{"compound": "clean TiN(100)", "system": "reaction MoCl5 → MoCl5* (between the inhibitors) at a full inhibitor layer of benzenethiol (bound by PhSH → C6H5S* + ½ H2; 2.8 per nm²), 1.78 nm² cell", "method": "rev-vdW-DF2//r2SCAN+rVV10", "remark": "not checked against measurements; the inhibitors move aside, over an unknown barrier", "reaction energy (from the separated reactants to the adsorbed products) [eV]": -2.31}
{"compound": "clean Ru(0001)", "system": "reaction Ru(tmm)(CO)3 → Ru(tmm)(CO)2* + CO* (Ru(tmm)(CO)3 = tricarbonyl(trimethylenemethane)ruthenium) at a full inhibitor layer of pinacolborane (bound by HBpin → BC6H12O2* + ½ H2; 2.5 per nm²), less one molecule per cell,, 1.57 nm² cell", "method": "rev-vdW-DF2//r2SCAN+rVV10", "remark": "not checked against measurements; from a constrained structure, not a true saddle", "transition-state energy (relative to the separated reactants) [eV]": -3.48, "activation barrier (from the adsorbed state) [eV]": -0.04, "shift of the transition-state energy by the inhibitor (inhibited less uninhibited surface, each at its best site) [eV]": -0.14}
{"compound": "(0001) face of beta-Si3N4 with a mixed termination of 6.0 Cl and 6.0 NH per square nanometre", "system": "tetrakis(dimethylamido)hafnium adsorbed, 1.50 nm² cell", "method": "transition-state theory on optB88-vdW//r2SCAN+rVV10", "remark": "not checked against measurements", "log10 of the rate constant of molecular desorption in s⁻¹ (150 °C)": 11.0, "log10 of the rate constant of molecular desorption in s⁻¹ (250 °C)": 12.6}
{"compound": "SiOCH model surface of methylated a-SiO2 (2.8 Si-CH3/nm², 1.4 OH/nm²)", "system": "reaction O-H* + Ru(acac)2(CO)2 → O-Ru(acac)(CO)2* + Hacac (Ru(acac)2(CO)2 = bis(acetylacetonato)dicarbonylruthenium) at a full inhibitor layer of (dimethylamino)trimethylsilane (bound by SiMe3(NMe2) + H* → SiC3H9* + C2H7N; 0.7 per nm²), 1.45 nm² cell", "method": "optB88-vdW//r2SCAN+rVV10", "remark": "not checked against measurements; from a constrained structure, not a true saddle; one patch of a glass that a learned potential made; the slab may have a lower form; the top may be a constrained point on the way into the layer", "transition-state energy (relative to the separated reactants) [eV]": 0.40, "shift of the transition-state energy by the inhibitor (inhibited less uninhibited surface, each at its best site) [eV]": 0.43}
{"compound": "amorphous HfO2 with 6.7 OH per nm² on which Mo(cht)(CO)3 has adsorbed as Mo(cht)(CO)2* with release of CO", "system": "reaction Mo(cht)(CO)2* + H2 → MoH(CO)2(cht·H)*, 1.19 nm² cell", "method": "r2SCAN+rVV10", "remark": "not checked against measurements; a barrierless path may exist; a lower path may exist; one patch of a glass that a learned potential made; the precursor's own reaction is doubtful; the reference surface relaxed to a lower form; the saddle may be that of another motion; the surface rearranged as it relaxed", "activation barrier (from the adsorbed state) [eV]": 1.71, "transition-state energy (relative to the separated reactants) [eV]": 1.60}
{"compound": "Ru(chd)(CO)3-dosed a-Ta2O5, 4.7 OH/nm², i.e. Ru(chd)(CO)3 → Ru(chd)(CO)2* + CO", "system": "reaction Ru(chd)(CO)2* + H2 → Ru(chd)(CO)2(H2) (which leaves the surface), 1.27 nm² cell", "method": "rev-vdW-DF2//r2SCAN+rVV10", "remark": "not checked against measurements; one patch of a glass that a learned potential made; the precursor's own reaction is doubtful; the saddle may be that of another motion; the slab has a lower form", "activation barrier (from the adsorbed state) [eV]": 0.55, "transition-state energy (relative to the separated reactants) [eV]": 0.47}
{"compound": "Si(100)-(2×1), with one NH2 and one H on each dimer, and every NH2 on the same side of the row", "system": "reaction Ru(tmm)(CO)3 → Ru(tmm)(CO)2* + CO (Ru(tmm)(CO)3 = tricarbonyl(trimethylenemethane)ruthenium) at a full inhibitor layer of butanethiol (bound by BuSH + NH2* → C4H9S* + NH3; 3.4 per nm²), 1.18 nm² cell, gas at 10 Pa", "method": "transition-state theory on rev-vdW-DF2//r2SCAN+rVV10", "remark": "not checked against measurements; a higher saddle may lie on the way; with estimated vibrations", "log10 of the rate constant of the reaction from the adsorbed state in s⁻¹ (250 °C)": -9.4}
{"compound": "bare Cu(100)", "system": "bis(ethylcyclopentadienyl)ruthenium adsorbed on a full inhibitor layer of butanethiol (bound by BuSH → C4H9S* + ½ H2; 5.9 per nm²), 1.01 nm² cell, gas at 10 Pa", "method": "transition-state theory on r2SCAN+rVV10", "remark": "not checked against measurements; crowded by its periodic images; with estimated vibrations", "log10 of the equilibrium fractional coverage by the intact molecule, ignoring reactions (250 °C)": -8.5}
{"compound": "a-Al2O3 slab with 7.2 surface OH per nm²", "system": "reaction O-H* + MoO2Cl2 → O-MoO2Cl* + HCl at a full inhibitor layer of octylphosphonic acid (bound by OctPO3H2 → OctPO3H2*; 4.5 per nm²), 1.11 nm² cell", "method": "r2SCAN+rVV10", "remark": "not checked against measurements; an unconfirmed saddle; one patch of a glass that a learned potential made; the reference layer relaxed to a lower form; the slab has a lower form", "transition-state energy (relative to the separated reactants) [eV]": 1.67, "activation barrier (from the adsorbed state) [eV]": 2.11}
{"compound": "clean W(110)", "system": "reaction Hf(NMe2)4 → Hf(NMe2)3* + NMe2* (Hf(NMe2)4 = tetrakis(dimethylamido)hafnium) at a full inhibitor layer of 1-hexene (bound by BuCHCH2 → C6H11* + ½ H2; 3.4 per nm²), 1.48 nm² cell, gas at 10 Pa", "method": "transition-state theory on r2SCAN+rVV10", "remark": "not checked against measurements; from a constrained structure, not a true saddle; the final products' energy is unknown; with estimated vibrations", "log10 of the net rate per site in s⁻¹, ignoring competing reactions (150 °C)": -42.9, "log10 of the net rate per site in s⁻¹, ignoring competing reactions (250 °C)": -36.1, "log10 of the net rate per site in s⁻¹, ignoring competing reactions (350 °C)": -31.4}